Calculated properties

## rhombohedral ordered Mg<sub>0.5</sub>Zn<sub>0.5</sub>S in R3m, #160, -4.5% biaxial strain in the (0001) plane
HSE06 results
theoretical band gap: 3.7 eV

## monoclinic CaPbSr<sub>2</sub>Te<sub>4</sub> in P2/m, #10
RS-DDH results
theoretical band gap: 2.9 eV